HSE06 on r2SCAN geometries gives a Zn atom (bonded to 4 O; 3.29 Å from the defect) at an O vacancy holding one H (charge +1; as H on metal; the missing O was bonded to 1 In, 1 Ga and 1 Zn; nearest metals Zn at 1.8 Å, Ga at 2.0 Å, In at 2.7 Å, Zn at 3.3 Å and Zn at 3.4 Å) in amorphous In-Ga-Zn-O (In:Ga:Zn = 5:1:6) (remark: such values missed their lab check; a learned potential made the glass) a QCC C_Q for Zn-67 of 43.3 MHz.